Computed values

Compound	Space group	Case	Method	min. Eg^dir (G0W0, r2SCAN start) [eV]	Eg,dir − Eg (G0W0 on r2SCAN) [eV]	experiment
PbS (lead monosulfide)	Cmcm	start: r²SCAN	G0W0@r2SCAN	1.69	0.00	PbS (rocksalt, Fm-3m): smallest direct gap = 0.41 eV (300 K, direct)